## GaY₃ (Pm3̄m)
OFR2 results
formation energy per atom: -0.24 eV atom⁻¹

## InRh₂Ba (R3̄m)
rev-vdW-DF2 results
formation energy per atom: -0.30 eV atom⁻¹

## GaAuO3 (Cmmm)
DFT (r2SCAN) results
formation energy per atom: -1.09 eV atom⁻¹

## Cu₄KP₃ (R3̄m)
r2SCAN+D3(BJ)-ATM results
formation energy per atom: -0.17 eV atom⁻¹

## Cu₂Pt₃Mo (P4/mmm)
hybrid DFT (HSE06) results
formation energy per atom: -0.27 eV atom⁻¹

## AgInTe2 (P3m1)
DFT (PBEsol) results
formation energy per atom: -0.16 eV atom⁻¹
experimental value: AgInTe2 (I-42d): formation enthalpy = -123 kJ/mol

## ZnAgPt₂ (Pmmm)
hybrid DFT (HSE06) results
formation energy per atom: -0.34 eV atom⁻¹

## MoNbTa₄C₃ (P3m1)
r2SCAN+SOC results
formation energy per atom: -0.62 eV atom⁻¹

## Zn₃AuMg₂ (R3̄m)
hybrid DFT (HSE06) results
formation energy per atom: -0.29 eV atom⁻¹

## CdNaPSe₄ (I4̄)
DFT (PBEsol) results
formation energy per atom: -0.41 eV atom⁻¹

## Mn₂SiMoC₄ (P3m1)
LAK results
remark: doubtful: it includes the strain energy of another functional's geometry
formation energy per atom: 0.31 eV atom⁻¹

## GaAg₃Ba (I4mm)
DFT (PBEsol) results
formation energy per atom: -0.22 eV atom⁻¹

## Mg6PtGa2 (P-62m)
hybrid DFT (HSE06) results
remark: doubtful: it includes the strain energy of another functional's geometry
formation energy per atom: -0.37 eV atom⁻¹

## In₃Zn₃PtPd₂Zr₃ (Imm2)
BEEF-vdW results
remark: doubtful: it includes the strain energy of another functional's geometry
formation energy per atom: -0.45 eV atom⁻¹

## CoW (P4/mmm)
DFT (r2SCAN) results
formation energy per atom: 0.19 eV atom⁻¹

## Mg3Be2CdTe6 (Cm)
optPBE-vdW results
formation energy per atom: -0.63 eV atom⁻¹

## CoNiW2P4 (P-3m1)
DFT (LDA) results
formation energy per atom: -0.63 eV atom⁻¹

## Li2CdGeS2Se2 (C2)
MS2 results
remark: doubtful: it includes the strain energy of another functional's geometry
formation energy per atom: -0.87 eV atom⁻¹

## LaAgPdAu (Pmmm)
hybrid DFT (HSE06) results
remark: doubtful: it includes the strain energy of another functional's geometry
formation energy per atom: -0.49 eV atom⁻¹

## H3OI (R3m)
SCAN+rVV10 results
remark: doubtful: it relaxed to a cell whose proportions differ from the given one's by over 8%
formation energy per atom: -0.78 eV atom⁻¹

## Al₆CuZnBa₂ (R3̄m)
DFT (LDA) results
remark: doubtful: it includes the strain energy of another functional's geometry
formation energy per atom: -0.11 eV atom⁻¹

## AgBSe2 (C2/m)
rev-vdW-DF2 results
remark: doubtful: it includes the strain energy of another functional's geometry
formation energy per atom: -0.06 eV atom⁻¹

## PdS₆F₂ (C2/m)
r2SCAN+rVV10 results
formation energy per atom: -0.55 eV atom⁻¹

## SnAu₂BaSe₄ (I222)
PET-OMat-S (machine-learned potential) results
formation energy per atom: -0.72 eV atom⁻¹

## GaCa₃O (Pm3̄m)
DFT (PBEsol) results
formation energy per atom: -1.42 eV atom⁻¹

## ZnMg₂Te₃ (P3̄m1)
WC results
remark: doubtful: it includes the strain energy of another functional's geometry
formation energy per atom: -0.58 eV atom⁻¹

## SbTaO4 (Pnc2)
MACE-MPA-0+D3(BJ) (machine-learned potential) results
formation energy per atom: -2.35 eV atom⁻¹

## ordered In₀.₈Al₀.₂P (R3m)
DFT (r2SCAN) results
formation energy per atom: -0.43 eV atom⁻¹

## InZnAg₂La (Cmcm)
hybrid DFT (HSE06) results
formation energy per atom: -0.32 eV atom⁻¹

## Zn₃HfAg₂ (P4/mmm)
optB86b-vdW results
remark: doubtful: it includes the strain energy of another functional's geometry
formation energy per atom: -0.11 eV atom⁻¹

## Mg3La3Sc3Cd2In (Imm2)
MACE-MPA-0 (machine-learned potential) results
formation energy per atom: -0.21 eV atom⁻¹

## AlGa₂As₃ (Cmc2₁)
PET-OMAD-S+D3(BJ) (machine-learned potential) results
formation energy per atom: -0.29 eV atom⁻¹